PBEsol on r2SCAN geometries run on interstitial Ca in amorphous TiO2, charge state +2, averaged over cells (remark: not checked against measurements; a learned potential made the glass; a lower path may be missing) finished: migration barrier over 10 Å from the lowest-energy site = 2.61 eV
PBEsol on r2SCAN geometries run on interstitial Tl in amorphous Al2O3, charge state +1, averaged over cells (remark: not checked against measurements; a learned potential made the glass; a lower path may be missing; the glass settles at the lowest site, which raises the barrier) finished: migration barrier over 10 Å from the lowest-energy site = 4.49 eV
r2SCAN+rVV10 on r2SCAN geometries run on interstitial Mg in amorphous WO3, charge state +2, averaged over cells (remark: not checked against measurements; a learned potential made the glass; a saddle is unconfirmed) finished: migration barrier over 10 Å from the lowest-energy site = 1.98 eV
HSE06 on r2SCAN geometries run on an extra Ge atom in porous organosilicate glass (SiCOH) with two methyl groups to three Si, charge 0, mean over cells (remark: not checked against measurements; the glass is a bond-switching model) finished: migration barrier over 10 Å from the lowest-energy site = 2.86 eV